First-principles data

At the r²SCAN level, a neutral missing iridium atom (v<sub>Ir</sub>) (4-fold site) in Cr<sub>2</sub>Ir<sub>3</sub>B<sub>5</sub> in Imm2 (50-atom host supercell) shows a D(E) averaged from about 0.4 eV below to about 0.4 eV above E<sub>F</sub> of 0.499 states/eV per atom.

At the GGA-PBEsol level, Ba substituting for Sr in SrCuCrAs2 in I-4m2 (1 in 5) shows a D(E) averaged from about 0.4 eV below to about 0.4 eV above E<sub>F</sub> of 0.473 states/eV per atom, a spin polarisation in the vicinity of the Fermi level of 72.89 %, a net spin magnetisation per cell of 14.85 μB and a maximum site-projected spin moment of 2.761 μB.